At the LDA level, Ta<sub>3</sub>V<sub>2</sub> [R-3m] (using the V<sub>2</sub>Mo<sub>3</sub> cell parameters) shows a D(E) averaged from about 0.2 eV below to about 0.2 eV above E<sub>F</sub> of 1.286 states/eV per atom.
According to r2SCAN, Al4AsSb3 [P-4m2] (+2% uniaxial strain along [100]) has a c lattice constant of 11.98 Å, a mass density of 4.056 g/cm³, a mean nearest-neighbour distance of 2.612 Å, a shortest bond length from Sb to its first coordination sphere of 2.656 Å, a longest Sb bond length in the first coordination shell of 2.675 Å and a mean lateral strain ε<sub>lat</sub> of -0.500 %.
According to PBEsol, InO<sub>3</sub>Sb [Pna2<sub>1</sub>] has a compression modulus of 30 GPa.
At the LDA level, AlMgY<sub>2</sub> [P4/mmm] shows a theoretical bandgap energy of 0.00 eV.
According to PBEsol, SbScSr [I4/mmm] has a D(E) averaged from about 0.2 eV below to about 0.2 eV above E<sub>F</sub> of 1.292 states/eV per atom, a VRH shear modulus G of 28.13 GPa, a Hill Young's modulus E<sub>H</sub> of 70.42 GPa, a C<sub>11</sub> of 83.30 GPa, a C<sub>12</sub> of 33.53 GPa and a C<sub>13</sub> of 25.65 GPa.
At the r2SCAN level, In<sub>2</sub>PdZn<sub>3</sub>Zr<sub>2</sub> [P-4m2] (using the Zr<sub>2</sub>PdCu<sub>3</sub>In<sub>2</sub> cell parameters) shows a ρ<sub>ph</sub>(300 K) in the ab plane of 81.27 μΩ·cm, a phonon-limited resistivity along the c axis at 300 K of 81.23 μΩ·cm, an electron-phonon coupling constant λ of 0.851 and an electron mean free path at 300 K of 2.807 nm.
According to r2SCAN, CdMg<sub>4</sub>O<sub>6</sub>Zn [P-3m1] ([0001] axis strained uniaxially by -0.8%) has a theoretical bandgap energy of 2.87 eV.
At the HSE06 level, Ag<sub>2</sub>Ga<sub>2</sub>LaSr [P-3m1] shows a theoretical bandgap energy of 0.00 eV.
At the r2SCAN level, Bi<sub>2</sub>FeLa<sub>6</sub>Ru [R3m] shows a cell volume per atom of 30.8 Å³ per atom.
According to r2SCAN, Br<sub>4</sub>HgSnTl<sub>2</sub> [C2/m] (remark: doubtful) has a directionally averaged hole effective mass (harmonic mean) of 0.469 m_e.
At the HISS level, Rh<sub>2</sub>SnY [I4/mmm] (sheared by +3% between the [110] and [001] axes) shows a D(E) averaged from about 0.2 eV below to about 0.2 eV above E<sub>F</sub> of 0.232 states/eV per atom, an average Fermi velocity of 8.249 10⁵ m/s, a total energy per atom referenced to zero strain of 3.626 meV per atom and a τ of 2.277 GPa.
According to EAM (force field), Pd4NiAu [P4/mmm] has a C<sub>44</sub> of 65.38 GPa, a Poisson's ratio (Hill) of 0.386, an isotropic aggregate V<sub>P</sub> of 4.238 km/s, an isotropic aggregate V<sub>S</sub> of 1.829 km/s and a Debye temperature from elastic constants of 251.7 K.